Calculated properties

crystal; space group; case; functional; result
Co5Ir2Ni3; P3m1; with the lattice vectors of Ru3Ir2Co5; GGA-PBEsol; "density of states N(E) averaged over approximately EF ± 0.2 eV 1.327 states/eV per atom; near-EF spin polarization -36.75 %; maximum site-projected spin moment 1.767 μB"
MgHf2C; R3m; -; GGA-PBEsol; "density of states N(E) averaged over approximately EF ± 0.2 eV 0.616 states/eV per atom; Fermi-surface average of vF 3.324 10⁵ m/s; arithmetic mean of the Voigt and Reuss shear moduli 33.42 GPa; Young's modulus (Voigt–Reuss–Hill average) 90.39 GPa; single-crystal elastic constant C11 225.1 GPa; single-crystal elastic constant C12 81.92 GPa"